{"formula": "Fe3PdPtNi7", "sg": "#47", "xc": "r²SCAN", "E_form [eV atom⁻¹]": -0.12}
{"formula": "InGaAl5Sb7", "sg": "#160", "xc": "GW (G₀W₀@r2SCAN)", "calculated E_g^dir [eV]": 1.194}
{"formula": "Cs2PdIClBr2", "sg": "Pm", "xc": "PBEsol", "remark": "without LO-TO splitting", "maximum zone-center phonon frequency (no LO-TO splitting) [cm^-1]": 302}
{"formula": "PdNb2Te6", "sg": "#12", "xc": "vdW-DF-cx", "D(E) averaged from about 0.2 eV below to about 0.2 eV above E_F [states/eV per atom]": 0.298}
{"formula": "Hf3Ru3GeSi2", "sg": "#189", "xc": "SCAN+rVV10", "calculated bandgap [eV]": 0.00}
{"formula": "TiTaCr2N4", "sg": "#25", "case": "4.5 GPa", "xc": "mBEEF", "remark": "doubtful", "R at 589 nm [%]": 41.72, "real part of the complex refractive index at 589 nm": 1.993, "extinction coefficient k at 589 nm": 2.173, "real part of the complex refractive index at 193 nm": 2.357, "extinction coefficient k at 193 nm": 1.646}
{"formula": "Cs5AuO2Te", "sg": "#123", "xc": "revTPSS", "remark": "doubtful", "CBM effective mass [m0]": 0.59}
{"formula": "CaLaAgS2Se", "sg": "#63", "xc": "MACE-MPA-0 (machine-learned potential)", "remark": "without LO-TO splitting", "maximum zone-center phonon frequency (no LO-TO splitting) [cm^-1]": 252}
{"formula": "ordered LaP0.8Sb0.2", "sg": "#12", "case": "biaxially strained by +1% in the (001) plane", "xc": "PET-OMat-S (machine-learned potential)", "average volume per atom [A^3/atom]": 29.4}
{"formula": "Ti2NbAl", "sg": "#123", "xc": "r2SCAN+SOC", "remark": "doubtful: it includes the strain energy of another functional's geometry", "E_form [eV atom⁻¹]": -0.25}
{"formula": "SnS2", "case": "two-dimensional crystal, under an in-plane biaxial strain of +1%", "xc": "LDA", "energy difference ΔE with respect to the unstrained lattice [meV per atom]": 2.312, "average in-plane stress (tensile positive) [N/m]": 0.954}
{"formula": "FeGeO2", "sg": "Cm", "xc": "r2SCAN+rVV10", "average volume per atom [A^3/atom]": 12.0}